According to transition-state theory on rev-vdW-DF2//r²SCAN+rVV10 (no better than guessing on published processes), the initial uptake of dichlorobis(cyclopentadienyl)hafnium with no inhibitor on bare cubic TaN(100), distorted versus amorphous SiO2 with 4.1 OH per nm² (P_prec = 10 Pa) (remark: this method missed its lab check on sticking probabilities; first steps on ideal surfaces, not a film's selectivity; one patch of a glass that a learned potential made; the reference surface relaxed to a lower form; the slab has a lower form; this approach missed its lab check on selectivity; uptake on SiO2 may be too low; uptake on TaN(100) may be too high) has a log10 of the uptake rate ratio, TaN(100) versus SiO2, 150 °C of 3.9, a log10 of the uptake rate ratio, TaN(100) versus SiO2, 250 °C of 4.5 and a log10 of the uptake rate ratio, TaN(100) versus SiO2, 350 °C of 4.9.